Simulation summary

According to DFT (r2SCAN), Mn substituting for Sc at the Σ5 (310)[001] symmetric tilt grain boundary in L12 Al3Sc (1.89 solute atoms per nm²) has a nearest-neighbor Mn-Al distance (shortest) of 2.69 angstrom, a grain boundary expansion relative to the clean boundary, measured along the boundary normal of -0.13 angstrom and a Mn solute magnetic moment of 3.36 μB.